DFT results

r²SCAN predicts that ordered Sr1.25Ca0.75Si (No. 6) has a k²_max (thickness-shear mode) of 0.5 %, a maximum e_31,f of a clamped film of 0.17 C/m2 and a maximum energy harvesting figure of merit of 0.13 GPa.

r²SCAN gives BaGaSnH (P3m1) a k²_max (thickness-shear mode) of 2.1 %, a maximum e_31,f of a clamped film of 0.44 C/m2 and a maximum energy harvesting figure of merit of 1.3 GPa.

r²SCAN+rVV10 and r²SCAN gives MgInAlSe4 (No. 82) a k²_max (thickness-shear mode) of 2.8 %, a maximum e_31,f of a clamped film of 0.23 C/m2 and a maximum energy harvesting figure of merit of 0.74 GPa.

r²SCAN predicts that TlCd(NO2)3 (No. 146) has a k²_max (thickness-shear mode) of 1.7 %, a maximum e_31,f of a clamped film of 0.22 C/m2 and a maximum energy harvesting figure of merit of 0.51 GPa.

r²SCAN gives chalcopyrite AgAlS2 a k²_max (thickness-shear mode) of 6.1 %, a maximum e_31,f of a clamped film of 0.37 C/m2 and a maximum energy harvesting figure of merit of 2.0 GPa.

r²SCAN+rVV10 and r²SCAN gives Cu3NbTe2Se2 (No. 35) a k²_max (thickness-shear mode) of 1.0 %, a maximum e_31,f of a clamped film of 0.17 C/m2 and a maximum energy harvesting figure of merit of 0.38 GPa.

r²SCAN gives HfZr2Pt4Sb4 (I-42m) a k²_max (thickness-shear mode) of 0.0 %, a maximum e_31,f of a clamped film of 0.06 C/m2 and a maximum energy harvesting figure of merit of 0.02 GPa.

r²SCAN+rVV10 and r²SCAN predicts that cinnabar (HgS) (No. 154) has a k²_max (thickness-shear mode) of 7.0 %, a maximum e_31,f of a clamped film of 0.52 C/m2 and a maximum energy harvesting figure of merit of 2.1 GPa.

r²SCAN gives Pb3Zn3WO6(PO4)2 (No. 150) a k²_max (thickness-shear mode) of 5.1 %, a maximum e_31,f of a clamped film of 0.89 C/m2 and a maximum energy harvesting figure of merit of 3.7 GPa.

r²SCAN+rVV10 and r²SCAN predicts that BaAgAs (No. 187) has a k²_max (thickness-shear mode) of 0.0 %, a maximum e_31,f of a clamped film of 0.05 C/m2 and a maximum energy harvesting figure of merit of 0.02 GPa.

r²SCAN+rVV10 and r²SCAN predicts that InPSe3S (No. 1) has a k²_max (thickness-shear mode) of 1.3 %, a maximum e_31,f of a clamped film of 0.24 C/m2 and a maximum energy harvesting figure of merit of 0.62 GPa.

r²SCAN predicts that Sr2ScAlO5 (No. 46) has a k²_max (thickness-shear mode) of 3.5 %, a maximum e_31,f of a clamped film of 0.77 C/m2 and a maximum energy harvesting figure of merit of 2.9 GPa.

r²SCAN+rVV10 and r²SCAN predicts that Cd2ZnSe2S (No. 36) has a k²_max (thickness-shear mode) of 3.0 %, a maximum e_31,f of a clamped film of 0.36 C/m2 and a maximum energy harvesting figure of merit of 1.5 GPa.

r²SCAN+rVV10 and r²SCAN predicts that chalcopyrite AgAlTe2 has a k²_max (thickness-shear mode) of 0.9 %, a maximum e_31,f of a clamped film of 0.13 C/m2 and a maximum energy harvesting figure of merit of 0.2 GPa.

r²SCAN gives Cu3VTe3Se (No. 160) a k²_max (thickness-shear mode) of 1.2 %, a maximum e_31,f of a clamped film of 0.19 C/m2 and a maximum energy harvesting figure of merit of 0.39 GPa.

r²SCAN predicts that ordered Mg0.125Zn0.875O (No. 8) has a k²_max (thickness-shear mode) of 15.9 %, a maximum e_31,f of a clamped film of 1.34 C/m2 and a maximum energy harvesting figure of merit of 20.3 GPa.

r²SCAN gives TaRhSn (F-43m) a k²_max (thickness-shear mode) of 2.4 %, a maximum e_31,f of a clamped film of 0.79 C/m2 and a maximum energy harvesting figure of merit of 2.6 GPa.

r²SCAN predicts that La3YSc4O12 (No. 6) has a k²_max (thickness-shear mode) of 0.5 %, a maximum e_31,f of a clamped film of 0.33 C/m2 and a maximum energy harvesting figure of merit of 0.41 GPa.

r²SCAN gives Zn2MoO4(SeO3) (P21) a k²_max (thickness-shear mode) of 3.5 %, a maximum e_31,f of a clamped film of 0.31 C/m2 and a maximum energy harvesting figure of merit of 1.2 GPa.

r²SCAN gives MgP2 (No. 33) a k²_max (thickness-shear mode) of 0.7 %, a maximum e_31,f of a clamped film of 0.11 C/m2 and a maximum energy harvesting figure of merit of 0.16 GPa.

r²SCAN predicts that CuCNH2S2 (P212121) has a k²_max (thickness-shear mode) of 0.8 %, a maximum e_31,f of a clamped film of 0.12 C/m2 and a maximum energy harvesting figure of merit of 0.23 GPa.

r²SCAN predicts that SrAg2SiSe2S2 (No. 5) has a k²_max (thickness-shear mode) of 5.3 %, a maximum e_31,f of a clamped film of 0.54 C/m2 and a maximum energy harvesting figure of merit of 1.9 GPa.

r²SCAN+U and HSE06 gives ZrTiMoO6 (No. 7) a k²_max (thickness-shear mode) of 1.2 %, a maximum e_31,f of a clamped film of 0.45 C/m2 and a maximum energy harvesting figure of merit of 0.48 GPa.

r²SCAN predicts that HfAuIn (No. 216) has a k²_max (thickness-shear mode) of 0.3 %, a maximum e_31,f of a clamped film of 0.21 C/m2 and a maximum energy harvesting figure of merit of 0.24 GPa.

r²SCAN+rVV10 and r²SCAN gives BiGaTe (No. 6) a k²_max (thickness-shear mode) of 2.3 %, a maximum e_31,f of a clamped film of 0.20 C/m2 and a maximum energy harvesting figure of merit of 0.43 GPa.

r²SCAN+rVV10 and r²SCAN predicts that orthorhombic GeS2 has a k²_max (thickness-shear mode) of 0.8 %, a maximum e_31,f of a clamped film of 0.08 C/m2 and a maximum energy harvesting figure of merit of 0.13 GPa.

r²SCAN gives Ca2B2O5 (P212121) a k²_max (thickness-shear mode) of 0.5 %, a maximum e_31,f of a clamped film of 0.16 C/m2 and a maximum energy harvesting figure of merit of 0.4 GPa.

r²SCAN predicts that Zr2Ni2InBi (No. 122) has a k²_max (thickness-shear mode) of 0.4 %, a maximum e_31,f of a clamped film of 0.29 C/m2 and a maximum energy harvesting figure of merit of 0.34 GPa.

r²SCAN predicts that ZnSnP2 (No. 115) has a k²_max (thickness-shear mode) of 0.0 %, a maximum e_31,f of a clamped film of 0.02 C/m2 and a maximum energy harvesting figure of merit of 0 GPa.

r²SCAN+rVV10 and r²SCAN gives chalcopyrite CdSiSb2 a k²_max (thickness-shear mode) of 0.2 %, a maximum e_31,f of a clamped film of 0.14 C/m2 and a maximum energy harvesting figure of merit of 0.1 GPa.

r²SCAN gives MgPdO3 (No. 161) a k²_max (thickness-shear mode) of 1.3 %, a maximum e_31,f of a clamped film of 0.54 C/m2 and a maximum energy harvesting figure of merit of 2.1 GPa.

r²SCAN+U and HSE06 gives FeScIn2O6 (No. 146) a k²_max (thickness-shear mode) of 1.7 %, a maximum e_31,f of a clamped film of 0.33 C/m2 and a maximum energy harvesting figure of merit of 0.68 GPa.